Calculated properties

Task: estimate the EAM (force field) result for D03 Fe3Al (+2% biaxial strain in the (111) plane, other dimensions held).
Answer: E(ε) − E(0) 10.46 meV atom⁻¹ and mean biaxial stress (tension positive) 6.337 GPa